Calculated properties

crystal	symmetry	case	method	remark	result
orthorhombic SrBi2Nb2O9	Cmc2_1	substitutional titanium on the niobium site, growth conditions most conducive to defect formation	r2SCAN with HSE06 band edges	further charges may be stable	defect formation energy of the +1 charge state for EF at the valence band edge 0.27 eV; defect formation energy of the -1 charge state for EF at the valence band edge 2.22 eV
orthorhombic BaZnF4	Cmc2_1	substitutional potassium on the barium site, growth conditions most conducive to defect formation	r2SCAN with HSE06 band edges	further charges may be stable	defect formation energy of the 0 charge state for EF at the valence band edge 0.58 eV
orthorhombic Bi2W2O9	Pbcn	bismuth self-interstitial, growth conditions most conducive to defect formation	r2SCAN with HSE06 band edges	-	defect formation energy of the +1 charge state for EF at the valence band edge -1.27 eV
monoclinic In3AlN4	Cm	nitrogen self-interstitial, chemical potential limit: equilibrium with host decomposition phases	r2SCAN with HSE06 band edges	-	defect formation energy of the +3 charge state for EF at the valence band edge 1.05 eV; defect formation energy of the +2 charge state for EF at the valence band edge 0.68 eV
rhombohedral Ba3W2O9	R-3c	substitutional lanthanum on the barium site, growth conditions most conducive to defect formation	r2SCAN with HSE06 band edges	-	defect formation energy of the +1 charge state for EF at the valence band edge -2.37 eV; defect formation energy of the -1 charge state for EF at the valence band edge 5.87 eV
Zn2SeS	R3m	interstitial Se, in the growth that favours it most	r2SCAN with HSE06 band edges	-	defect formation energy of the +1 charge state for EF at the valence band edge 2.06 eV; defect formation energy of the 0 charge state for EF at the valence band edge 2.33 eV; defect formation energy of the -2 charge state for EF at the valence band edge 7.68 eV
tetragonal Zr3GeO8	I-42m	substitutional aluminum on the germanium site, growth conditions most conducive to defect formation	r2SCAN with HSE06 band edges	-	defect formation energy of the +1 charge state for EF at the valence band edge 1.15 eV; defect formation energy of the -1 charge state for EF at the valence band edge 3.08 eV
orthorhombic Mg3Nb2O8	Cmce	antisite niobium on the magnesium sublattice, Wyckoff position 4a at (0, 0, 0), chemical potentials most favourable to the defect	r2SCAN with HSE06 band edges	-	defect formation energy of the +3 charge state for EF at the valence band edge -8.07 eV; defect formation energy of the +2 charge state for EF at the valence band edge -5.60 eV; defect formation energy of the +1 charge state for EF at the valence band edge -2.15 eV; defect formation energy of the 0 charge state for EF at the valence band edge 2.31 eV; defect formation energy of the -1 charge state for EF at the valence band edge 7.47 eV; defect formation energy of the -2 charge state for EF at the valence band edge 12.76 eV
CaGeO3 garnet	-	substitutional chromium on the germanium site, Wyckoff position 4a at (0, 0.25, 0.12), chemical potentials most favourable to the defect	r2SCAN with HSE06 band edges	further charges may be stable	defect formation energy of the +1 charge state for EF at the valence band edge -1.84 eV; defect formation energy of the 0 charge state for EF at the valence band edge 1.06 eV
Cd2OSe	I-42d	interstitial H, in the growth that favours it most	r2SCAN with HSE06 band edges	-	defect formation energy of the +1 charge state for EF at the valence band edge -0.68 eV; defect formation energy of the 0 charge state for EF at the valence band edge 0.15 eV
type-II clathrate Ge	-	substitutional arsenic dopant, Wyckoff position 8a at (0.12, 0.12, 0.12), chemical potentials most favourable to the defect	r2SCAN with HSE06 band edges	further charges may be stable	defect formation energy of the +1 charge state for EF at the valence band edge -0.89 eV; defect formation energy of the 0 charge state for EF at the valence band edge 0.51 eV
monoclinic MgZn2Te3	Cc	substitutional manganese on the magnesium site, growth conditions most conducive to defect formation	r2SCAN+rVV10 with HSE06 band edges	-	defect formation energy of the 0 charge state for EF at the valence band edge 0.05 eV
ferroelectric orthorhombic HfO2	-	substitutional manganese on the hafnium site, growth conditions most conducive to defect formation	r2SCAN with HSE06 band edges	further charges may be stable	defect formation energy of the +1 charge state for EF at the valence band edge 0.49 eV; defect formation energy of the 0 charge state for EF at the valence band edge 1.30 eV; defect formation energy of the -1 charge state for EF at the valence band edge 3.59 eV; defect formation energy of the -2 charge state for EF at the valence band edge 6.71 eV; defect formation energy of the -3 charge state for EF at the valence band edge 12.82 eV
monoclinic PdGeS3	C2/m	germanium self-interstitial, growth conditions most conducive to defect formation	r2SCAN+rVV10 with HSE06 band edges	further charges may be stable	defect formation energy of the +3 charge state for EF at the valence band edge 0.81 eV; defect formation energy of the +1 charge state for EF at the valence band edge 0.55 eV; defect formation energy of the 0 charge state for EF at the valence band edge 1.62 eV
monoclinic Li3NbO4	P2/c	substitutional tungsten on the niobium site, growth conditions most conducive to defect formation	r2SCAN with HSE06 band edges	further charges may be stable	defect formation energy of the +1 charge state for EF at the valence band edge -3.63 eV
monoclinic Bi(HSeO3)(SeO3)	Cc	substitutional tin on the bismuth site, growth conditions most conducive to defect formation	r2SCAN+rVV10 with HSE06 band edges	-	defect formation energy of the +1 charge state for EF at the valence band edge -1.00 eV
triclinic ZnTaO3F	P-1	substitutional tungsten on the tantalum site, growth conditions most conducive to defect formation	r2SCAN with HSE06 band edges	-	defect formation energy of the +1 charge state for EF at the valence band edge -3.38 eV; defect formation energy of the 0 charge state for EF at the valence band edge 0.88 eV; defect formation energy of the -1 charge state for EF at the valence band edge 5.97 eV; defect formation energy of the -2 charge state for EF at the valence band edge 11.99 eV; defect formation energy of the -3 charge state for EF at the valence band edge 17.53 eV
orthorhombic Ba4B2ON4	Cmce	substitutional europium on the barium site, 8f site at (0, 0.19, 0.31), most favorable growth conditions for the defect	r2SCAN with HSE06 band edges	further charges may be stable	defect formation energy of the +2 charge state for EF at the valence band edge -1.59 eV; defect formation energy of the +1 charge state for EF at the valence band edge -1.36 eV; defect formation energy of the 0 charge state for EF at the valence band edge 0.39 eV; defect formation energy of the -1 charge state for EF at the valence band edge 4.22 eV
HfZrO4	P-4m2	Zr vacancy, in the growth that favours it most	r2SCAN with HSE06 band edges	-	defect formation energy of the +4 charge state for EF at the valence band edge -0.12 eV; defect formation energy of the +3 charge state for EF at the valence band edge 1.10 eV; defect formation energy of the 0 charge state for EF at the valence band edge 5.91 eV
tetragonal KAgO	I4/mmm	substitutional chlorine on the oxygen site, growth conditions most conducive to defect formation	r2SCAN with HSE06 band edges	-	defect formation energy of the +1 charge state for EF at the valence band edge 0.90 eV
dolomite-type BaTi(BO3)2	-	substitutional samarium on the barium site, growth conditions most conducive to defect formation	r2SCAN with HSE06 band edges	further charges may be stable; The perfect crystal gains by a distortion that a defect or a carrier set off in another calculation, so it is probably unstable at 0 K, and these numbers are for the undistorted form	defect formation energy of the 0 charge state for EF at the valence band edge 1.12 eV
tetragonal SrTiN2	P4/nmm	strontium self-interstitial, growth conditions most conducive to defect formation	r2SCAN with HSE06 band edges	further charges may be stable	defect formation energy of the +2 charge state for EF at the valence band edge 0.02 eV
cubic Ca2NF	Fd-3m	substitutional carbon on the nitrogen site, growth conditions most conducive to defect formation	r2SCAN with HSE06 band edges	further charges may be stable	defect formation energy of the +1 charge state for EF at the valence band edge 0.87 eV
tetragonal RbNbO3	P4mm	substitutional hafnium on the niobium site, growth conditions most conducive to defect formation	r2SCAN with HSE06 band edges	further charges may be stable	defect formation energy of the -1 charge state for EF at the valence band edge 2.08 eV
tetragonal Sr3GeO5	P4/ncc	substitutional arsenic on the germanium site, growth conditions most conducive to defect formation	r2SCAN with HSE06 band edges	-	defect formation energy of the 0 charge state for EF at the valence band edge 1.44 eV
monoclinic Ga4TiO8	C2/m	antisite titanium on the gallium sublattice, Wyckoff position 4i (0.24, 0, 0.64), at the chemical potential limit that most favours the defect	r2SCAN with HSE06 band edges	further charges may be stable	defect formation energy of the 0 charge state for EF at the valence band edge 0.16 eV
wurtsalt ZnZrN2	P3m1	antisite nitrogen on the zinc sublattice, chemical potential limit: equilibrium with host decomposition phases	r2SCAN with HSE06 band edges	-	defect formation energy of the +3 charge state for EF at the valence band edge 0.49 eV
delafossite LaCuO2	R-3m	substitutional zirconium on the lanthanum site, growth conditions most conducive to defect formation	r2SCAN with HSE06 band edges	-	defect formation energy of the +1 charge state for EF at the valence band edge -0.17 eV
rhombohedral Na4CdU3N8	R-3m	antisite cadmium on the sodium sublattice, 3a position, fractional coordinates 0, 0, 0, equilibrated with the crystal's decomposition phases	r2SCAN with HSE06 band edges	further charges may be stable	defect formation energy of the +1 charge state for EF at the valence band edge -0.35 eV
Ba2WO3F4	Cc	La on Ba's site, site 4a at 0 0.12 0, in the growth that favours it most	r2SCAN with HSE06 band edges	further charges may be stable	defect formation energy of the +1 charge state for EF at the valence band edge -3.73 eV; defect formation energy of the 0 charge state for EF at the valence band edge 0.56 eV
Ca6HfO8	Fm-3m	Co on Hf's site, in the growth that favours it most	r2SCAN with HSE06 band edges	further charges may be stable	defect formation energy of the +2 charge state for EF at the valence band edge -0.89 eV; defect formation energy of the +1 charge state for EF at the valence band edge -0.53 eV; defect formation energy of the 0 charge state for EF at the valence band edge 0.79 eV; defect formation energy of the -1 charge state for EF at the valence band edge 3.39 eV; defect formation energy of the -2 charge state for EF at the valence band edge 7.16 eV; defect formation energy of the -3 charge state for EF at the valence band edge 12.58 eV
orthorhombic Bi2O2(SeO4)	Ccce	oxygen self-interstitial, chemical potential limit: equilibrium with host decomposition phases	r2SCAN with HSE06 band edges	further charges may be stable	defect formation energy of the +2 charge state for EF at the valence band edge 0.21 eV; defect formation energy of the +1 charge state for EF at the valence band edge 0.79 eV